{"compound": "C occupying a subsurface interstitial site under ferromagnetic Co(0001)", "system": "2.1 C atoms/nm², most stable site up to 2.15 Å deep", "method": "rev-vdW-DF2", "lowest of three vibrational eigenfrequencies with only the C atom free to move [1/cm]": 609, "middle of the three vibrational frequencies of C (host atoms fixed) [1/cm]": 616, "highest of the three vibrational frequencies of C (host atoms fixed) [1/cm]": 617}